Calculated properties

| Formula | Symmetry | Case | Method | Result |
|---|---|---|---|---|
| AgTiSnS4 | No. 74 | - | DFT-r2SCAN | nearest neighbours (Ti–S) 2.43 Å; nearest neighbours (Ag–S) 2.49 Å; nearest neighbours (Sn–S) 2.62 Å |
| TlCrF4 | No. 15 | - | r2SCAN+U | mean Bader basin volume (Tl) 26.9 Å³; mean Bader basin volume (Cr) 7.5 Å³; mean Bader basin volume (F) 13.3 Å³ |
| Th4Pt3Au | No. 44 | - | DFT-r2SCAN | interband ε2 (0.5 eV) 77; interband ε2 (0.75 eV) 43; interband ε2 (1 eV) 35; interband ε2 (1.25 eV) 28; interband ε2 (1.5 eV) 23; interband ε2 (2 eV) 15 |
| C2H10Cl2N2 | No. 14 | - | r2SCAN+rVV10 | gap slope with pressure 62.2 meV/GPa; calculated gap slope with log volume -1.28 eV; calculated least direct gap slope with log volume -2.37 eV; hydrostatic bulk modulus 20.6 GPa |
| Tl2CdSiSe4 | No. 121 | - | DFT-HSE06 | calculated least direct gap 1.26 eV; calculated band gap with spin-orbit coupling 1.04 eV; calculated least direct gap with spin-orbit coupling 1.04 eV |
| VPt9Zn2 | No. 123 | - | DFT-r2SCAN | resistivity times mean free path along worst axis 18.1 ×10⁻¹⁶ Ω m² |
| CaRu2GaC | No. 63 | - | DFT-r2SCAN | electrons per atom (filled shells, Ru 4d) 7.3; band centre from the Fermi level (filled shells, Ru 4d) -2.80 eV; electrons per atom (filled shells, Ga 4s) 1.2; band centre from the Fermi level (filled shells, Ga 4s) -7.24 eV; electrons per atom (filled shells, Ga 4p) 2.4; band centre from the Fermi level (filled shells, Ga 4p) -2.94 eV |
| Mg2Rh2As | No. 127 | - | DFT-r2SCAN | states at the Fermi level per eV per atom of its element (Rh 4d) 0.59; states at the Fermi level per eV per atom of its element (As 4s) 0.053; states at the Fermi level per eV per atom of its element (As 4p) 0.51 |
| Mn7ZnN2 | P4/mmm | - | DFT-r2SCAN | site moments (Zn) -0.17 μB; site moments (N) -0.07 μB |
| BaPd2As2 | No. 129 | - | DFT-r2SCAN | mean Bader basin volume (Ba) 24.3 Å³; mean Bader basin volume (Pd) 19.7 Å³; mean Bader basin volume (As) 21.0 Å³ |
| La2PdPt4Sn3 | P-4m2 | - | DFT-r2SCAN | width of hyperbolic range 0.00 eV; mean interband ε2 from 800 to 2500 nm 29 |
| CaAg2HgCl6 | No. 146 | - | r2SCAN+rVV10 | distance to the next valence band 0.00 eV |
| CaAuF6 | No. 2 | - | DFT-r2SCAN | calculated least direct gap 1.18 eV; calculated band gap with spin-orbit coupling 1.08 eV |
| C6H4Au2Cl6N2S2 | No. 15 | - | r2SCAN+rVV10 | mean Bader charge (Au) 0.89 e; mean Bader charge (C) 0.21 e; mean Bader charge (N) -1.23 e; mean Bader charge (H) 0.20 e; mean Bader charge (S) 0.53 e; mean Bader charge (Cl) -0.41 e |
| Rb3Y3NbS8 | No. 166 | - | DFT-HSE06 | calculated band gap 1.28 eV |
| BiPS4 (bismuth thiophosphate) | No. 73 | - | DFT-HSE06 | calculated band gap 2.29 eV |
| Ba2NiZn6 | No. 164 | - | DFT-r2SCAN | states at the Fermi level 0.52 per eV per atom |
| HfCoZn11 | No. 12 | - | DFT-r2SCAN | mean Bader basin volume (Hf) 16.1 Å³; mean Bader basin volume (Co) 13.0 Å³; mean Bader basin volume (Zn) 14.1 Å³ |
| Hf2CuC | No. 63 | - | DFT-r2SCAN | states at the Fermi level per eV per atom of its element (Hf 5d) 0.67; states at the Fermi level per eV per atom of its element (Cu 3d) 0.097; states at the Fermi level per eV per atom of its element (C 2p) 0.11 |
| AsN2H6 | No. 2 | - | r2SCAN+rVV10 | volume 10.4 Å³ per atom |
| Hf2ZrIr3 | No. 65 | - | DFT-r2SCAN | volume 17.6 Å³ per atom |
| Sc6Ir5Sn | No. 71 | - | DFT-r2SCAN | interband ε2 (3 eV) 8.2; interband ε2 (5 eV) 14 |
| Fe4Rh2Pd3 | P-3m1 | - | DFT-r2SCAN | shear modulus 36.3 GPa; Young's modulus 102 GPa; Poisson ratio 0.41; density 9.97 g/cm³; hydrostatic bulk modulus 190 GPa; universal anisotropy index 30 |
| BaAg2MgF6 | No. 14 | - | DFT-r2SCAN | field gradient Vzz (Ag) -5.87 ×10²¹ V/m²; field gradient's asymmetry (Ag) 0.41; field gradient Vzz (Ba) -14.6 ×10²¹ V/m²; field gradient's asymmetry (Ba) 0.55; quadrupole coupling size (Ba) 83.4 MHz; highest NQR line (Ba) 43.8 MHz |
| Cs2Co3RhF12 | C2/m | - | r2SCAN+U | calculated band gap 0.00 eV |
| LaAc3S6 | No. 148 | - | r2SCAN+rVV10 | nearest neighbours (La–S) 2.84 Å; nearest neighbours (Ac–S) 2.94 Å |
| ZnGa3Sn | No. 11 | Sn-119 Moessbauer spectrometry | DFT-r2SCAN | isomer shift against CaSnO3 or SnO2 (Sn) 2.26 mm/s; quadrupole splitting (Sn) 0.67 mm/s; field gradient Vzz (Sn) -7.62 ×10²¹ V/m²; field gradient's asymmetry (Sn) 0.59 |
| Ra2La2Mn4O11 | Cmmm | - | r2SCAN+U | distance to the next valence band of its spin 0.00 eV |
| MgTe (magnesium telluride) | No. 129 | - | r2SCAN+rVV10 | electron effective mass 0.45 electron masses |
| BaMg2Zn3 | No. 63 | - | DFT-r2SCAN | width of hyperbolic range 0.00 eV; mean interband ε2 from 800 to 2500 nm 44 |
| SrMgCo2Ge2 | No. 164 | - | DFT-r2SCAN | shear modulus 51.9 GPa; Young's modulus 124 GPa; Poisson ratio 0.20; density 5.64 g/cm³; hydrostatic bulk modulus 68.1 GPa; universal anisotropy index 0.73 |
| VNiGa | No. 107 | - | DFT-r2SCAN | interband ε2 (3 eV) 18; interband ε2 (5 eV) 9.6 |